First-principles data

Crystal & Symmetry & Case & Functional & Remark & Result & experimental value \\
\hline
low quartz (SiO$_{2}$) & - & complex formed by a Ge substitutional on Si and a F substitutional on O, charge 0, spin 1/2, about C1 symmetry, nucleus: Si with 4 O at 1.60 to 1.61 Å, 3.17 Å from the atom with the most spin & HSE06 & the isotropic part lacks core polarization & isotropic ²⁹Si hyperfine coupling a -6.45 MHz; axial ²⁹Si hyperfine coupling b (A∥ = a + 2b) -1.32 MHz & - \\
amorphous Ga-Zn mixed oxide with a molar Ga-to-Zn ratio of 5:1 & - & O atom (bonded to 3 Ga; 3.16 Å from the defect) (the lower in coupling of 2 such) at interstitial H (charge +1; as a hydroxyl; nearest metals Ga at 2.5 Å, Ga at 2.5 Å, Zn at 2.6 Å, Zn at 2.9 Å and Ga at 3.1 Å) & HSE06 on r2SCAN geometries & such values missed their lab check; a learned potential made the glass & quadrupole coupling C_Q of ¹⁷O 3.61 MHz & - \\
clean (100) surface of silicon with p(2×2) ordering of buckled dimers & - & surface Si atom (bonded to 3 Si, and to N of the adsorbate; 0.4 Å below the adsorbate-free surface's top heavy atom) beside intact adsorbed tBuNH2, surface coverage 0.85 nm⁻² & PBEsol ΔSCF on r2SCAN+rVV10 geometries & - & core-level Si 2p3/2 binding energy (from the vacuum level of the adsorbate-free surface, calibrated to one measured line) 105.07 eV; core-level Si 2p3/2 binding-energy shift (relative to the substrate's own line) 0.73 eV & - \\
zinc blende GaAs & F$\bar{4}$3m, #216 & Mn substitutional on Ga & HSE06 & spin-orbit coupling matters here, and is left out; may be too deep; less sure for a partly filled d or f shell; this method missed its lab check & transition level above valence band (0/-1) 0.22 eV; transition level below conduction band (0/-1) 1.14 eV & GaAs (F-43m): defect level above the valence band = 0.109 eV (for Mn, acceptor); GaAs (zincblende, F-43m): defect level above the valence band = 0.1 eV (for Mn, acceptor) \\
reaction NiPr$_{2}$(g) + e⁻ → (CH$_{3}$)$_{2}$CHNC(CH$_{3}$)$_{2}$⁺(g) + H⁻(g) + e⁻ & - & parent molecule: diisopropylaminyl radical & r2SCAN-D4//ωB97X-D3(BJ) & not checked against measurements & thermochemical threshold energy at 0 K 8.48 eV & - \\
the gas-phase reaction SnCl3(OMe) → SnHCl3 + HCHO & - & - & ωB97M-V//PBE0-D3(BJ) & not checked against measurements & activation enthalpy at 298 K (one step) 228.5 kJ/mol; Gibbs energy of activation at 298 K and 1 bar (one step) 231 kJ/mol; Gibbs energy of activation at 500 K and 1 bar (one step) 231 kJ/mol; Gibbs energy of activation at 700 K and 1 bar (one step) 232 kJ/mol & - \\
cleavage of CHCCH* into CHC* and CH* on IrSi(011) terminated by Si (axis convention b < a < c) & - & - & rev-vdW-DF2 & not checked against measurements & reaction energy (each species adsorbed separately) 0.93 eV & - \\
amorphous phase of In-Ga-Zn-O with 3:1:2 cation stoichiometry & - & In atom (bonded to 5 O at 2.07 to 2.18 Å) (the lower in coupling of 2 such), defect-free, melt-quenched sample 5 & r2SCAN with semicore states & such values missed their lab check, which had only other elements; a learned potential made the glass & quadrupole coupling C_Q of ¹¹⁵In 171 MHz & - \\
amorphous In-Ga mixed oxide with a molar In-to-Ga ratio of 1:1 & - & O atom (bonded to 1 In and 2 Ga; 2.55 Å from the defect) at an O vacancy holding one H (charge -1; as H on metal; the missing O was bonded to 3 In and 1 Ga; nearest metals Ga at 1.7 Å, In at 1.8 Å, In at 2.5 Å, Ga at 3.6 Å and Ga at 3.7 Å) & LAK on r2SCAN geometries & such values missed their lab check; a learned potential made the glass; metals trap two of the electrons, and in HSE06 such forms are almost never as stable as charge +1 & quadrupole coupling C_Q of ¹⁷O 4.26 MHz & - \\
hydroxylated α-Al$_{2}$O$_{3}$(0001) slab carrying 15.3 bridging OH groups per square nanometer of surface & - & C atom (in C2H5S; bonded to 2 H, C and S) of the adsorbed product of the step OH* + EtSH → SEt* + H2O, surface coverage 0.73 nm⁻² & r2SCAN on r2SCAN+rVV10 geometries & the product may have lower forms & Bader charge of C (ground state) -0.08 e; Bader charge of C (with the core hole, counting its charge) -1.07 e; adsorbate's gain of Bader electrons with the core hole (which overstates the charge transfer) 0.15 & - \\
gaseous ReO(OMe) & - & name: methoxooxorhenium & ωB97M-V//ωB97X-D3(BJ) & not checked against measurements & vertical ionization energy 8.31 eV; adiabatic ionization energy 8.21 eV; vertical electron affinity 1.39 eV; adiabatic electron affinity 1.62 eV; anion vertical detachment energy 1.80 eV & - \\
a free-standing (100) film of 8 cation layers cut from tetragonal (P42/nmc) Hf0.5Zr0.5O2 & - & indexed on a 3.6 × 3.6 × 5.2 Å cell, Hf and Zr in alternate planes, in-plane lattice relaxed, with areas as cut, bare & one-shot HSE06 on r2SCAN+rVV10 orbitals and geometries & not checked against measurements; the film left that phase as it relaxed, and what it became depends on the search & excess energy per surface area (mean of both faces, relative to the crystal) 0.722 J/m²; energy relative to the bulk monoclinic (P21/c) phase 334.4 meV per cation & - \\
gaseous InCpCl2 & - & name: dichloro(cyclopentadienyl)indium & binary-encounter-Bethe (BEB) theory on Hartree-Fock orbitals with an ωB97M-V threshold & not checked against measurements & peak total electron-impact ionization cross section 20.0 Å²; electron energy at the peak of the ionization cross section 74 eV & - \\
4H-SiC (P63mc) with N on 6.25% of the C sites (3.0×10²¹ cm⁻³) & - & periodic array of neutral dopants, site beside 4 Si (quasi-cubic), at the undoped r2SCAN lattice, site symmetry 3m, no spin-orbit coupling & HSE06 on r2SCAN geometries & not checked against measurements; another form is close in energy, and other methods may prefer it & shift of the valence band edge on doping (aligned at the host's cores) -0.081 eV; spectral weight kept by the valence band edge 91 %; share of the valence band edge on N 0.9 % & - \\
the gas-phase dissociative ionization e⁻ + HfMe(OMe) → Hf(OMe) + CH3⁺ + 2 e⁻ & - & - & ωB97M-V//ωB97X-D3(BJ) & not checked against measurements & thermochemical threshold energy at 0 K 12.67 eV & - \\
an isolated pair of neutral Zn and Tc atoms & - & lowest electronic state found, relative to the separate atoms & scalar-relativistic LDA & not checked against measurements & interaction energy (2.2 Å apart) -0.618 eV; interaction energy (2.4 Å apart) -0.949 eV & - \\
BHCl$_{2}$(ads) → BCl$_{2}$(ads) + H(ads) on the Ir(111) surface & - & - & r2SCAN+rVV10//rev-vdW-DF2 & the same calculation in rev-vdW-DF2 missed its lab check; the saddle is mainly another motion than the bond's breaking & activation barrier from the adsorbed reactant 0.19 eV; energy of the transition state relative to the gas-phase reactant -1.42 eV & - \\
the gas-phase reaction GaMe2(CH2SiMe3) → GaMe2 + CH2SiMe3 & - & - & a collision-limit estimate on r2SCAN-D4//PBE0-D3(BJ) & not checked against measurements & log10 of an upper bound on the high-pressure rate constant in s⁻¹ (200 °C) -13.5; log10 of an upper bound on the high-pressure rate constant in s⁻¹ (300 °C) -7.8; log10 of an upper bound on the high-pressure rate constant in s⁻¹ (400 °C) -3.7 & - \\
gaseous BF3(NH3) & - & name: amminetrifluoroboron & B2GP-PLYP-D3(BJ)//ωB97X-D3(BJ) & not checked against measurements & vertical ionization energy 13.42 eV; adiabatic ionization energy (the cation is in loosely held pieces) 10.54 eV & - \\
ferroelectric LiNbO$_{3}$ & R3c, #161 & Y substitutional on Nb & DD-RSH-CAM & - & transition level above valence band (+4/+2) 1.99 eV; transition level below conduction band (+4/+2) 4.31 eV; transition level above valence band (+2/-2) 2.22 eV; transition level below conduction band (+2/-2) 4.07 eV & - \\
gaseous BMe(OMe) & - & name: methoxo(methyl)boron & ωB97M-V//ωB97X-D3(BJ) & - & B 2p share of the orbital emptied by vertical ionization 46 %; B 2s share of the orbital emptied by vertical ionization 23 %; O 2p share of the orbital emptied by vertical ionization 9 %; H 1s share of the orbital emptied by vertical ionization 7 %; C 2p share of the orbital emptied by vertical ionization 4 %; share of the orbital emptied by vertical ionization that lies outside the free atoms' occupied shells 9 % & - \\
amorphous Ga-Zn mixed oxide with a molar Ga-to-Zn ratio of 1:5 & - & O atom (bonded to 4 Zn; 2.73 Å from the defect) at interstitial H (charge -1; as H on metal; nearest metals Zn at 1.6 Å, Zn at 1.7 Å, Zn at 2.2 Å, Zn at 2.8 Å and Zn at 3.2 Å) & HSE06 on r2SCAN geometries & such values missed their lab check; a learned potential made the glass; usually not the lowest form at this charge; includes a lasting rearrangement of the glass & quadrupole coupling C_Q of ¹⁷O -2.00 MHz & - \\
solid Hf(C15H27NSi)(C5H5)(Me) (C15H27NSi has SMILES Cc1c(C)c(C)[c-]([Si](C)(C)[N-]C(C)(C)C)c1C) & - & molecular crystal, space group Pna21, 4 formula units per primitive cell, hypothetical packing copied from the Zr analogue, an ordered model of a disordered crystal & rev-vdW-DF2 & - & mean Hf-N bond length 2.123 Å; mean Hf-C bond length 2.505 Å; shortest intermolecular C-H contact 2.61 Å; shortest intermolecular C-C contact 3.32 Å; shortest intermolecular H-H contact 2.19 Å & - \\
gaseous SbI3 & - & name: antimony triiodide & B2GP-PLYP-D3(BJ)//ωB97X-D3(BJ) & not checked against measurements & vertical ionization energy 8.87 eV; adiabatic ionization energy (the cation is rearranged) 8.83 eV; adiabatic electron affinity 2.18 eV & - \\